Relaxed structures from a DFT study of Ni at the Σ9 (111)/(-1-15)[1-10] asymmetric tilt grain boundary in fcc Cu

They can include metastable forms and reference structures, such as a clean host or a free molecule. Learned potentials proposed many of the starting structures, and made any amorphous part.

A periodic cell (Cu215Ni), relaxed in r2SCAN with the first 36 atoms held:
216
Lattice="7.5851 0 0 0 13.1378 0 0 6.1468 25.0538" pbc="T T T"
Cu 1.896 10.55 0.314
Cu 4.425 10.55 0.314
Cu 6.953 10.55 0.314
Cu 0.632 3.901 0.611
Cu 3.16 3.901 0.611
Cu 5.689 3.901 0.611
Cu 0.632 8.397 0.719
Cu 3.16 8.397 0.719
Cu 5.689 8.397 0.719
Cu 0.632 12.744 0.746
Cu 3.16 12.744 0.746
Cu 5.689 12.744 0.746
Cu 1.896 1.789 0.836
Cu 4.425 1.789 0.836
Cu 6.953 1.789 0.836
Cu 1.896 6.117 0.781
Cu 4.425 6.117 0.781
Cu 6.953 6.117 0.781
Cu 0.632 15.671 23.063
Cu 3.16 15.671 23.063
Cu 5.689 15.671 23.063
Cu 1.896 9.427 23.231
Cu 4.425 9.427 23.231
Cu 6.953 9.427 23.231
Cu 0.632 18.055 23.549
Cu 3.16 18.055 23.549
Cu 5.689 18.055 23.549
Cu 0.632 11.553 23.761
Cu 3.16 11.553 23.761
Cu 5.689 11.553 23.761
Cu 0.632 7.413 23.896
Cu 3.16 7.413 23.896
Cu 5.689 7.413 23.896
Cu 1.896 13.727 23.872
Cu 4.425 13.727 23.872
Cu 6.953 13.727 23.872
Cu 0.636 9.895 2.627
Cu 3.164 9.895 2.626
Cu 5.692 9.895 2.627
Cu 1.899 12.026 2.745
Cu 4.428 12.027 2.745
Cu 6.956 12.026 2.745
Cu 0.635 1.077 2.838
Cu 3.164 1.077 2.838
Cu 5.692 1.077 2.839
Cu 1.902 3.289 2.793
Cu 4.43 3.289 2.793
Cu 6.959 3.289 2.793
Cu 0.636 5.439 2.809
Cu 3.164 5.439 2.808
Cu 5.692 5.439 2.809
Cu 1.9 7.661 2.764
Cu 4.428 7.662 2.763
Cu 6.957 7.662 2.763
Cu 0.64 6.931 4.823
Cu 3.169 6.931 4.823
Cu 5.697 6.931 4.821
Cu 1.905 9.143 4.751
Cu 4.433 9.143 4.752
Cu 6.962 9.143 4.752
Cu 0.639 11.31 4.789
Cu 3.168 11.31 4.789
Cu 5.696 11.311 4.789
Cu 0.641 2.554 4.873
Cu 3.17 2.554 4.873
Cu 5.698 2.555 4.873
Cu 1.904 4.731 4.887
Cu 4.433 4.731 4.886
Cu 6.961 4.731 4.886
Cu 1.904 13.497 4.852
Cu 4.432 13.497 4.852
Cu 6.961 13.497 4.852
Cu 0.641 8.405 6.838
Cu 3.169 8.405 6.838
Cu 5.698 8.404 6.837
Cu 1.906 1.826 6.937
Cu 4.434 1.825 6.937
Cu 6.963 1.825 6.936
Cu 1.904 6.205 6.901
Cu 4.433 6.205 6.899
Cu 6.96 6.205 6.9
Cu 1.905 10.581 6.852
Cu 4.433 10.581 6.853
Cu 6.961 10.581 6.853
Cu 0.642 12.777 6.874
Cu 3.17 12.777 6.874
Cu 5.699 12.777 6.874
Cu 0.641 3.993 6.972
Cu 3.169 3.993 6.972
Cu 5.697 3.993 6.972
Cu 1.91 7.698 8.916
Cu 4.438 7.695 8.915
Cu 6.967 7.696 8.915
Cu 0.647 9.846 8.934
Cu 3.173 9.846 8.934
Cu 5.702 9.845 8.933
Cu 1.911 12.058 8.887
Cu 4.44 12.058 8.887
Cu 6.968 12.058 8.887
Cu 0.644 5.477 8.959
Cu 3.174 5.477 8.959
Cu 5.701 5.474 8.959
Cu 0.647 14.247 8.98
Cu 3.174 14.247 8.98
Cu 5.703 14.247 8.981
Cu 1.91 3.242 9.097
Cu 4.437 3.241 9.096
Cu 6.967 3.241 9.096
Cu 0.656 7.026 10.947
Cu 3.17 7.025 10.947
Cu 5.706 7.019 10.939
Cu 0.653 11.344 10.889
Cu 3.179 11.344 10.889
Cu 5.709 11.347 10.889
Cu 1.911 4.739 11
Cu 4.438 4.739 11.001
Cu 6.968 4.74 11.001
Cu 1.913 13.528 10.979
Cu 4.441 13.527 10.979
Cu 6.971 13.527 10.979
Cu 1.919 9.23 11.136
Cu 4.448 9.236 11.114
Cu 6.973 9.236 11.114
Cu 0.647 15.725 11.413
Cu 3.176 15.724 11.412
Cu 5.705 15.723 11.41
Cu 0.644 5.558 12.9
Cu 3.165 5.558 12.901
Cu 5.696 5.552 12.9
Cu 1.913 11.86 12.886
Cu 4.439 11.857 12.886
Cu 6.971 11.858 12.886
Ni 1.903 7.702 13.015
Cu 4.421 7.719 13.009
Cu 6.969 7.718 13.008
Cu 1.917 14.363 13.228
Cu 4.447 14.361 13.227
Cu 6.972 14.361 13.227
Cu 0.655 9.827 13.516
Cu 3.167 9.827 13.516
Cu 5.704 9.84 13.534
Cu 1.905 3.612 13.713
Cu 4.432 3.609 13.71
Cu 6.963 3.61 13.709
Cu 0.649 12.754 14.732
Cu 3.177 12.754 14.731
Cu 5.705 12.752 14.731
Cu 1.9 6.118 14.87
Cu 4.43 6.111 14.874
Cu 6.957 6.11 14.873
Cu 1.915 8.508 15.302
Cu 4.443 8.511 15.312
Cu 6.974 8.51 15.312
Cu 0.646 15.143 15.271
Cu 3.175 15.143 15.271
Cu 5.703 15.14 15.27
Cu 1.909 10.894 15.745
Cu 4.437 10.897 15.747
Cu 6.965 10.897 15.747
Cu 0.638 4.335 15.944
Cu 3.163 4.335 15.943
Cu 5.693 4.332 15.941
Cu 1.909 13.441 16.72
Cu 4.438 13.441 16.721
Cu 6.966 13.441 16.721
Cu 0.642 6.889 16.827
Cu 3.168 6.889 16.826
Cu 5.698 6.889 16.827
Cu 0.646 9.286 17.345
Cu 3.171 9.286 17.345
Cu 5.701 9.285 17.343
Cu 1.904 15.835 17.363
Cu 4.433 15.836 17.363
Cu 6.96 15.836 17.363
Cu 0.64 11.657 17.889
Cu 3.168 11.657 17.889
Cu 5.696 11.658 17.891
Cu 1.9 5.121 18.008
Cu 4.428 5.122 18.007
Cu 6.957 5.122 18.007
Cu 0.641 14.165 18.765
Cu 3.17 14.164 18.765
Cu 5.698 14.164 18.766
Cu 1.904 7.624 18.874
Cu 4.432 7.625 18.872
Cu 6.962 7.625 18.872
Cu 1.902 9.996 19.417
Cu 4.431 9.997 19.416
Cu 6.959 9.997 19.416
Cu 0.636 16.588 19.412
Cu 3.165 16.588 19.412
Cu 5.693 16.589 19.411
Cu 1.901 12.393 19.937
Cu 4.429 12.393 19.939
Cu 6.958 12.393 19.939
Cu 0.634 5.845 20.054
Cu 3.163 5.845 20.054
Cu 5.691 5.846 20.053
Cu 1.902 14.95 20.831
Cu 4.431 14.95 20.831
Cu 6.959 14.95 20.831
Cu 0.637 8.383 21.013
Cu 3.166 8.383 21.013
Cu 5.694 8.382 21.011
Cu 0.631 10.769 21.452
Cu 3.16 10.769 21.452
Cu 5.688 10.768 21.452
Cu 1.897 17.28 21.504
Cu 4.426 17.281 21.504
Cu 6.954 17.281 21.504
Cu 0.637 13.168 21.896
Cu 3.166 13.168 21.896
Cu 5.694 13.168 21.896
Cu 1.897 6.532 22.045
Cu 4.425 6.532 22.045
Cu 6.954 6.532 22.045

A periodic cell (Cu215Ni), relaxed in r2SCAN with the first 36 atoms held:
216
Lattice="7.5851 0 0 0 13.1378 0 0 6.1468 25.0538" pbc="T T T"
Cu 1.896 10.55 0.314
Cu 4.425 10.55 0.314
Cu 6.953 10.55 0.314
Cu 0.632 3.901 0.611
Cu 3.16 3.901 0.611
Cu 5.689 3.901 0.611
Cu 0.632 8.397 0.719
Cu 3.16 8.397 0.719
Cu 5.689 8.397 0.719
Cu 0.632 12.744 0.746
Cu 3.16 12.744 0.746
Cu 5.689 12.744 0.746
Cu 1.896 1.789 0.836
Cu 4.425 1.789 0.836
Cu 6.953 1.789 0.836
Cu 1.896 6.117 0.781
Cu 4.425 6.117 0.781
Cu 6.953 6.117 0.781
Cu 0.632 15.671 23.063
Cu 3.16 15.671 23.063
Cu 5.689 15.671 23.063
Cu 1.896 9.427 23.231
Cu 4.425 9.427 23.231
Cu 6.953 9.427 23.231
Cu 0.632 18.055 23.549
Cu 3.16 18.055 23.549
Cu 5.689 18.055 23.549
Cu 0.632 11.553 23.761
Cu 3.16 11.553 23.761
Cu 5.689 11.553 23.761
Cu 0.632 7.413 23.896
Cu 3.16 7.413 23.896
Cu 5.689 7.413 23.896
Cu 1.896 13.727 23.872
Cu 4.425 13.727 23.872
Cu 6.953 13.727 23.872
Cu 0.636 9.896 2.626
Cu 3.164 9.896 2.625
Cu 5.693 9.896 2.625
Cu 1.899 12.028 2.743
Cu 4.428 12.027 2.743
Cu 6.956 12.027 2.744
Cu 0.635 1.079 2.837
Cu 3.164 1.079 2.837
Cu 5.692 1.079 2.837
Cu 1.901 3.291 2.793
Cu 4.43 3.29 2.793
Cu 6.958 3.29 2.794
Cu 0.636 5.44 2.809
Cu 3.164 5.44 2.809
Cu 5.692 5.44 2.809
Cu 1.9 7.662 2.763
Cu 4.428 7.662 2.763
Cu 6.957 7.662 2.763
Cu 1.905 9.145 4.749
Cu 4.433 9.145 4.749
Cu 6.962 9.145 4.749
Cu 0.641 6.933 4.824
Cu 3.17 6.933 4.823
Cu 5.698 6.932 4.822
Cu 0.64 11.312 4.785
Cu 3.168 11.312 4.785
Cu 5.697 11.312 4.785
Cu 1.904 13.5 4.848
Cu 4.433 13.5 4.848
Cu 6.961 13.5 4.848
Cu 0.641 2.557 4.873
Cu 3.169 2.557 4.873
Cu 5.698 2.557 4.874
Cu 1.905 4.734 4.887
Cu 4.433 4.733 4.888
Cu 6.961 4.733 4.888
Cu 0.642 8.408 6.837
Cu 3.17 8.408 6.837
Cu 5.698 8.407 6.836
Cu 1.906 10.585 6.848
Cu 4.434 10.584 6.847
Cu 6.963 10.584 6.847
Cu 1.907 1.828 6.937
Cu 4.433 1.827 6.938
Cu 6.965 1.827 6.938
Cu 1.905 6.208 6.902
Cu 4.434 6.208 6.902
Cu 6.962 6.208 6.902
Cu 0.642 12.781 6.866
Cu 3.171 12.781 6.866
Cu 5.699 12.781 6.867
Cu 0.642 3.996 6.974
Cu 3.17 3.996 6.974
Cu 5.698 3.995 6.974
Cu 1.911 7.702 8.915
Cu 4.439 7.701 8.915
Cu 6.967 7.702 8.915
Cu 0.646 9.852 8.928
Cu 3.175 9.852 8.928
Cu 5.703 9.851 8.927
Cu 1.912 12.069 8.876
Cu 4.44 12.066 8.874
Cu 6.969 12.065 8.874
Cu 0.645 5.479 8.963
Cu 3.174 5.479 8.963
Cu 5.702 5.477 8.963
Cu 0.654 14.249 8.987
Cu 3.168 14.25 8.987
Cu 5.704 14.25 8.976
Cu 1.91 3.245 9.095
Cu 4.439 3.243 9.095
Cu 6.968 3.243 9.095
Cu 0.651 7.028 10.943
Cu 3.179 7.027 10.943
Cu 5.707 7.029 10.943
Cu 0.657 11.366 10.869
Cu 3.176 11.366 10.87
Cu 5.709 11.36 10.87
Cu 1.911 4.734 11.006
Cu 4.438 4.736 11.006
Cu 6.97 4.736 11.005
Ni 1.916 13.525 10.966
Cu 4.435 13.535 10.969
Cu 6.98 13.534 10.969
Cu 1.919 9.25 11.117
Cu 4.446 9.252 11.115
Cu 6.978 9.252 11.116
Cu 0.655 15.705 11.387
Cu 3.171 15.706 11.387
Cu 5.705 15.724 11.411
Cu 0.641 5.563 12.902
Cu 3.17 5.563 12.902
Cu 5.698 5.564 12.901
Cu 1.913 11.882 12.855
Cu 4.441 11.869 12.861
Cu 6.97 11.867 12.861
Cu 1.905 7.741 13.017
Cu 4.432 7.742 13.016
Cu 6.963 7.742 13.016
Cu 1.916 14.361 13.203
Cu 4.445 14.365 13.22
Cu 6.973 14.364 13.219
Cu 0.65 9.872 13.569
Cu 3.173 9.871 13.567
Cu 5.704 9.867 13.562
Cu 1.906 3.609 13.703
Cu 4.434 3.614 13.707
Cu 6.962 3.614 13.707
Cu 0.65 12.746 14.716
Cu 3.175 12.746 14.715
Cu 5.705 12.744 14.716
Cu 1.902 6.116 14.877
Cu 4.431 6.117 14.877
Cu 6.958 6.118 14.877
Cu 1.915 8.513 15.328
Cu 4.444 8.514 15.327
Cu 6.97 8.514 15.327
Cu 0.649 15.137 15.26
Cu 3.172 15.137 15.26
Cu 5.703 15.137 15.261
Cu 1.908 10.902 15.766
Cu 4.435 10.903 15.764
Cu 6.966 10.903 15.765
Cu 0.637 4.331 15.936
Cu 3.166 4.331 15.936
Cu 5.694 4.332 15.938
Cu 1.909 13.436 16.712
Cu 4.436 13.436 16.709
Cu 6.967 13.436 16.709
Cu 0.641 6.887 16.835
Cu 3.17 6.887 16.835
Cu 5.698 6.888 16.836
Cu 0.643 9.286 17.358
Cu 3.172 9.286 17.358
Cu 5.7 9.287 17.357
Cu 1.904 15.831 17.356
Cu 4.433 15.831 17.354
Cu 6.961 15.831 17.355
Cu 0.639 11.66 17.9
Cu 3.167 11.66 17.899
Cu 5.696 11.661 17.897
Cu 1.901 5.115 18.004
Cu 4.429 5.115 18.006
Cu 6.958 5.116 18.006
Cu 0.641 14.162 18.759
Cu 3.17 14.162 18.759
Cu 5.698 14.161 18.757
Cu 1.904 7.623 18.881
Cu 4.433 7.624 18.881
Cu 6.961 7.623 18.881
Cu 1.901 9.997 19.424
Cu 4.43 9.997 19.424
Cu 6.958 9.997 19.424
Cu 0.637 16.584 19.408
Cu 3.166 16.584 19.408
Cu 5.694 16.584 19.408
Cu 1.901 12.396 19.943
Cu 4.429 12.396 19.943
Cu 6.957 12.396 19.943
Cu 0.635 5.84 20.052
Cu 3.163 5.84 20.052
Cu 5.691 5.84 20.053
Cu 1.903 14.948 20.828
Cu 4.431 14.948 20.827
Cu 6.959 14.948 20.827
Cu 0.637 8.382 21.018
Cu 3.165 8.383 21.018
Cu 5.693 8.382 21.019
Cu 0.63 10.77 21.455
Cu 3.159 10.771 21.455
Cu 5.687 10.77 21.455
Cu 1.897 17.278 21.502
Cu 4.425 17.278 21.503
Cu 6.954 17.278 21.503
Cu 0.637 13.17 21.898
Cu 3.166 13.17 21.898
Cu 5.694 13.17 21.898
Cu 1.897 6.529 22.044
Cu 4.425 6.529 22.044
Cu 6.954 6.529 22.044

A periodic cell (Cu215Ni), relaxed in r2SCAN with the first 36 atoms held:
216
Lattice="7.5851 0 0 0 13.1378 0 0 6.1468 25.0538" pbc="T T T"
Cu 1.896 10.55 0.314
Cu 4.425 10.55 0.314
Cu 6.953 10.55 0.314
Cu 0.632 3.901 0.611
Cu 3.16 3.901 0.611
Cu 5.689 3.901 0.611
Cu 0.632 8.397 0.719
Cu 3.16 8.397 0.719
Cu 5.689 8.397 0.719
Cu 0.632 12.744 0.746
Cu 3.16 12.744 0.746
Cu 5.689 12.744 0.746
Cu 1.896 1.789 0.836
Cu 4.425 1.789 0.836
Cu 6.953 1.789 0.836
Cu 1.896 6.117 0.781
Cu 4.425 6.117 0.781
Cu 6.953 6.117 0.781
Cu 0.632 15.671 23.063
Cu 3.16 15.671 23.063
Cu 5.689 15.671 23.063
Cu 1.896 9.427 23.231
Cu 4.425 9.427 23.231
Cu 6.953 9.427 23.231
Cu 0.632 18.055 23.549
Cu 3.16 18.055 23.549
Cu 5.689 18.055 23.549
Cu 0.632 11.553 23.761
Cu 3.16 11.553 23.761
Cu 5.689 11.553 23.761
Cu 0.632 7.413 23.896
Cu 3.16 7.413 23.896
Cu 5.689 7.413 23.896
Cu 1.896 13.727 23.872
Cu 4.425 13.727 23.872
Cu 6.953 13.727 23.872
Cu 0.636 9.898 2.626
Cu 3.164 9.898 2.625
Cu 5.693 9.898 2.625
Cu 1.899 12.029 2.744
Cu 4.428 12.028 2.743
Cu 6.957 12.029 2.744
Cu 0.636 1.08 2.838
Cu 3.164 1.08 2.837
Cu 5.692 1.08 2.838
Cu 1.901 3.292 2.793
Cu 4.43 3.291 2.793
Cu 6.959 3.291 2.793
Cu 0.636 5.442 2.809
Cu 3.164 5.441 2.809
Cu 5.693 5.441 2.809
Cu 1.901 7.664 2.763
Cu 4.429 7.663 2.762
Cu 6.957 7.664 2.763
Cu 1.905 9.149 4.749
Cu 4.434 9.148 4.748
Cu 6.962 9.149 4.749
Cu 0.641 6.936 4.822
Cu 3.17 6.935 4.822
Cu 5.698 6.935 4.822
Cu 0.64 11.319 4.791
Cu 3.168 11.315 4.786
Cu 5.697 11.315 4.785
Cu 1.905 13.502 4.849
Cu 4.433 13.502 4.848
Cu 6.962 13.502 4.849
Cu 0.642 2.559 4.874
Cu 3.169 2.558 4.874
Cu 5.699 2.558 4.875
Cu 1.905 4.735 4.887
Cu 4.433 4.735 4.888
Cu 6.962 4.735 4.887
Cu 0.642 8.412 6.835
Cu 3.17 8.411 6.835
Cu 5.699 8.411 6.835
Cu 1.905 10.59 6.848
Cu 4.434 10.587 6.846
Cu 6.963 10.59 6.848
Cu 1.901 1.831 6.941
Cu 4.434 1.83 6.934
Cu 6.968 1.83 6.941
Cu 1.906 6.211 6.9
Cu 4.433 6.21 6.9
Cu 6.962 6.211 6.9
Cu 0.643 12.796 6.878
Cu 3.171 12.784 6.866
Cu 5.7 12.784 6.865
Cu 0.641 3.999 6.972
Cu 3.169 3.996 6.974
Cu 5.699 3.996 6.974
Cu 1.91 7.704 8.913
Cu 4.439 7.704 8.913
Cu 6.968 7.704 8.913
Cu 0.646 9.854 8.926
Cu 3.174 9.856 8.925
Cu 5.704 9.856 8.925
Cu 1.907 12.077 8.876
Cu 4.44 12.07 8.873
Cu 6.974 12.077 8.876
Cu 0.645 5.479 8.957
Cu 3.172 5.478 8.958
Cu 5.703 5.478 8.958
Ni 0.647 14.251 8.968
Cu 3.167 14.254 8.97
Cu 5.712 14.253 8.971
Cu 1.903 3.234 9.096
Cu 4.439 3.242 9.097
Cu 6.974 3.234 9.095
Cu 0.649 7.028 10.94
Cu 3.179 7.03 10.939
Cu 5.706 7.03 10.939
Cu 0.652 11.356 10.871
Cu 3.179 11.361 10.869
Cu 5.71 11.362 10.868
Cu 1.911 4.742 10.997
Cu 4.439 4.746 10.997
Cu 6.968 4.742 10.997
Cu 1.909 13.543 10.956
Cu 4.444 13.543 10.966
Cu 6.979 13.542 10.956
Cu 1.919 9.248 11.114
Cu 6.974 9.248 11.114
Cu 4.447 9.251 11.116
Cu 0.648 15.72 11.378
Cu 3.177 15.733 11.412
Cu 5.704 15.732 11.411
Cu 0.641 5.558 12.897
Cu 3.169 5.559 12.897
Cu 5.699 5.559 12.897
Cu 1.914 11.869 12.861
Cu 4.442 11.869 12.86
Cu 6.969 11.868 12.862
Cu 1.905 7.737 13.015
Cu 4.433 7.737 13.014
Cu 6.961 7.737 13.015
Cu 1.914 14.363 13.215
Cu 4.444 14.364 13.22
Cu 6.972 14.363 13.214
Cu 0.647 9.866 13.561
Cu 3.176 9.864 13.563
Cu 5.704 9.864 13.563
Cu 1.905 3.61 13.706
Cu 4.434 3.611 13.709
Cu 6.963 3.61 13.707
Cu 0.648 12.744 14.718
Cu 3.176 12.744 14.718
Cu 5.705 12.744 14.718
Cu 1.902 6.113 14.874
Cu 4.431 6.113 14.873
Cu 6.959 6.113 14.874
Cu 1.914 8.511 15.325
Cu 4.443 8.509 15.326
Cu 6.972 8.511 15.325
Cu 0.645 15.135 15.261
Cu 3.173 15.135 15.263
Cu 5.703 15.136 15.264
Cu 1.908 10.9 15.765
Cu 4.436 10.899 15.762
Cu 6.965 10.9 15.765
Cu 0.637 4.33 15.938
Cu 3.166 4.33 15.938
Cu 5.694 4.33 15.938
Cu 1.908 13.434 16.712
Cu 4.437 13.435 16.711
Cu 6.965 13.434 16.712
Cu 0.641 6.885 16.833
Cu 3.17 6.884 16.832
Cu 5.699 6.885 16.832
Cu 0.643 9.283 17.357
Cu 3.172 9.283 17.356
Cu 5.7 9.284 17.356
Cu 1.904 15.83 17.356
Cu 4.432 15.83 17.357
Cu 6.961 15.829 17.356
Cu 0.639 11.658 17.899
Cu 3.167 11.658 17.898
Cu 5.695 11.658 17.898
Cu 1.901 5.114 18.007
Cu 4.429 5.115 18.006
Cu 6.958 5.114 18.007
Cu 0.641 14.16 18.76
Cu 3.169 14.16 18.76
Cu 5.697 14.161 18.76
Cu 1.905 7.621 18.879
Cu 4.433 7.621 18.879
Cu 6.961 7.621 18.879
Cu 1.901 9.995 19.423
Cu 4.43 9.995 19.424
Cu 6.958 9.995 19.423
Cu 0.637 16.583 19.408
Cu 3.165 16.583 19.409
Cu 5.694 16.583 19.409
Cu 1.901 12.394 19.942
Cu 4.429 12.394 19.942
Cu 6.957 12.394 19.942
Cu 0.635 5.84 20.053
Cu 3.163 5.839 20.053
Cu 5.691 5.84 20.053
Cu 1.903 14.947 20.828
Cu 4.431 14.947 20.829
Cu 6.959 14.947 20.828
Cu 0.637 8.381 21.017
Cu 3.165 8.381 21.017
Cu 5.693 8.381 21.018
Cu 0.63 10.769 21.454
Cu 3.159 10.769 21.455
Cu 5.687 10.769 21.454
Cu 1.897 17.278 21.503
Cu 4.425 17.277 21.503
Cu 6.954 17.278 21.503
Cu 0.637 13.169 21.898
Cu 3.166 13.169 21.898
Cu 5.694 13.169 21.898
Cu 1.897 6.529 22.044
Cu 4.425 6.529 22.044
Cu 6.954 6.529 22.044

A periodic cell (Cu215Ni), relaxed in r2SCAN with the first 36 atoms held:
216
Lattice="7.5851 0 0 0 13.1378 0 0 6.1468 25.0538" pbc="T T T"
Cu 1.896 10.55 0.314
Cu 4.425 10.55 0.314
Cu 6.953 10.55 0.314
Cu 0.632 3.901 0.611
Cu 3.16 3.901 0.611
Cu 5.689 3.901 0.611
Cu 0.632 8.397 0.719
Cu 3.16 8.397 0.719
Cu 5.689 8.397 0.719
Cu 0.632 12.744 0.746
Cu 3.16 12.744 0.746
Cu 5.689 12.744 0.746
Cu 1.896 1.789 0.836
Cu 4.425 1.789 0.836
Cu 6.953 1.789 0.836
Cu 1.896 6.117 0.781
Cu 4.425 6.117 0.781
Cu 6.953 6.117 0.781
Cu 0.632 15.671 23.063
Cu 3.16 15.671 23.063
Cu 5.689 15.671 23.063
Cu 1.896 9.427 23.231
Cu 4.425 9.427 23.231
Cu 6.953 9.427 23.231
Cu 0.632 18.055 23.549
Cu 3.16 18.055 23.549
Cu 5.689 18.055 23.549
Cu 0.632 11.553 23.761
Cu 3.16 11.553 23.761
Cu 5.689 11.553 23.761
Cu 0.632 7.413 23.896
Cu 3.16 7.413 23.896
Cu 5.689 7.413 23.896
Cu 1.896 13.727 23.872
Cu 4.425 13.727 23.872
Cu 6.953 13.727 23.872
Cu 0.636 9.897 2.625
Cu 3.164 9.897 2.625
Cu 5.692 9.897 2.626
Cu 1.899 12.029 2.744
Cu 4.428 12.029 2.744
Cu 6.956 12.029 2.744
Cu 0.636 1.08 2.837
Cu 3.164 1.08 2.837
Cu 5.692 1.079 2.837
Cu 1.902 3.291 2.793
Cu 4.43 3.291 2.792
Cu 6.959 3.291 2.793
Cu 0.636 5.441 2.809
Cu 3.164 5.441 2.809
Cu 5.693 5.441 2.809
Cu 1.9 7.663 2.763
Cu 4.428 7.663 2.763
Cu 6.957 7.663 2.763
Cu 1.905 9.147 4.749
Cu 6.962 9.146 4.75
Cu 0.64 6.934 4.822
Cu 3.169 6.934 4.822
Cu 5.697 6.934 4.823
Cu 4.433 9.146 4.75
Cu 0.64 11.314 4.786
Cu 3.168 11.314 4.786
Cu 5.696 11.314 4.785
Cu 1.905 13.501 4.848
Cu 4.433 13.501 4.848
Cu 6.961 13.501 4.848
Cu 0.641 2.559 4.872
Cu 3.169 2.559 4.872
Cu 5.698 2.558 4.871
Cu 1.904 4.734 4.888
Cu 4.433 4.734 4.888
Cu 6.961 4.734 4.888
Cu 0.642 8.41 6.836
Cu 3.169 8.41 6.836
Cu 5.698 8.409 6.836
Cu 1.905 10.587 6.848
Cu 4.434 10.587 6.848
Cu 6.962 10.586 6.848
Cu 1.906 1.833 6.936
Cu 4.435 1.832 6.933
Cu 6.963 1.832 6.933
Cu 1.905 6.211 6.899
Cu 4.432 6.209 6.903
Cu 6.963 6.209 6.903
Cu 0.642 12.783 6.867
Cu 3.171 12.783 6.867
Cu 5.699 12.783 6.867
Cu 0.641 3.997 6.976
Cu 3.169 3.997 6.976
Cu 5.697 3.997 6.974
Cu 1.911 7.705 8.914
Cu 4.438 7.703 8.913
Cu 6.968 7.704 8.913
Cu 0.646 9.854 8.928
Cu 3.174 9.854 8.929
Cu 5.702 9.854 8.928
Cu 1.912 12.069 8.878
Cu 4.44 12.069 8.879
Cu 6.969 12.069 8.878
Cu 0.653 5.478 8.962
Cu 3.165 5.479 8.963
Cu 5.702 5.481 8.958
Cu 0.647 14.256 8.972
Cu 3.175 14.257 8.973
Cu 5.704 14.255 8.973
Cu 4.438 3.247 9.1
Cu 6.967 3.247 9.099
Cu 1.91 3.252 9.113
Cu 0.654 7.019 10.938
Cu 3.175 7.02 10.938
Cu 5.707 7.032 10.938
Cu 0.652 11.361 10.876
Cu 3.18 11.36 10.876
Cu 5.709 11.361 10.876
Ni 1.912 4.764 10.995
Cu 4.431 4.755 10.993
Cu 6.978 4.753 10.993
Cu 1.914 13.548 10.972
Cu 6.973 13.55 10.972
Cu 4.441 13.55 10.973
Cu 1.918 9.245 11.114
Cu 4.445 9.246 11.115
Cu 6.977 9.246 11.114
Cu 5.705 15.746 11.419
Cu 0.657 15.758 11.42
Cu 3.167 15.759 11.421
Cu 0.646 5.548 12.891
Cu 3.164 5.548 12.891
Cu 5.698 5.554 12.892
Cu 1.913 11.869 12.869
Cu 4.442 11.87 12.869
Cu 6.97 11.87 12.869
Cu 1.905 7.731 13.011
Cu 4.432 7.73 13.011
Cu 6.964 7.73 13.011
Cu 1.917 14.364 13.224
Cu 4.446 14.367 13.225
Cu 6.973 14.367 13.225
Cu 0.647 9.859 13.552
Cu 3.176 9.859 13.552
Cu 5.704 9.859 13.556
Cu 1.905 3.608 13.7
Cu 4.434 3.614 13.721
Cu 6.961 3.613 13.72
Cu 0.648 12.747 14.723
Cu 3.178 12.747 14.724
Cu 5.705 12.746 14.724
Cu 1.902 6.109 14.869
Cu 4.43 6.109 14.868
Cu 6.96 6.11 14.869
Cu 1.915 8.509 15.32
Cu 4.442 8.508 15.32
Cu 6.972 8.508 15.32
Cu 0.647 15.137 15.27
Cu 3.173 15.137 15.27
Cu 5.703 15.138 15.27
Cu 1.908 10.898 15.76
Cu 4.436 10.897 15.759
Cu 6.966 10.897 15.759
Cu 0.638 4.331 15.943
Cu 3.165 4.331 15.943
Cu 5.694 4.333 15.944
Cu 1.909 13.434 16.717
Cu 4.438 13.435 16.717
Cu 6.966 13.435 16.716
Cu 0.642 6.883 16.828
Cu 3.169 6.883 16.828
Cu 5.698 6.883 16.83
Cu 0.644 9.282 17.352
Cu 3.172 9.281 17.352
Cu 5.701 9.281 17.351
Cu 1.904 15.831 17.361
Cu 4.433 15.831 17.361
Cu 6.961 15.831 17.361
Cu 0.639 11.655 17.896
Cu 3.168 11.655 17.896
Cu 5.696 11.655 17.896
Cu 1.901 5.116 18.009
Cu 4.429 5.116 18.01
Cu 6.957 5.116 18.01
Cu 0.641 14.161 18.763
Cu 3.169 14.161 18.763
Cu 5.698 14.16 18.764
Cu 1.905 7.62 18.876
Cu 4.433 7.621 18.876
Cu 6.962 7.621 18.876
Cu 1.902 9.994 19.421
Cu 4.43 9.993 19.42
Cu 6.958 9.994 19.42
Cu 0.637 16.584 19.412
Cu 3.165 16.584 19.412
Cu 5.694 16.584 19.412
Cu 1.901 12.392 19.942
Cu 4.429 12.392 19.941
Cu 6.958 12.392 19.941
Cu 0.635 5.842 20.054
Cu 3.163 5.841 20.054
Cu 5.692 5.842 20.055
Cu 1.903 14.947 20.83
Cu 4.431 14.948 20.831
Cu 6.96 14.948 20.831
Cu 0.637 8.381 21.015
Cu 3.165 8.381 21.015
Cu 5.694 8.38 21.015
Cu 0.631 10.768 21.454
Cu 3.16 10.768 21.454
Cu 5.688 10.768 21.453
Cu 1.897 17.278 21.504
Cu 4.425 17.279 21.504
Cu 6.954 17.279 21.504
Cu 0.637 13.167 21.897
Cu 3.166 13.167 21.898
Cu 5.694 13.167 21.897
Cu 1.897 6.53 22.045
Cu 4.425 6.53 22.045
Cu 6.954 6.53 22.045
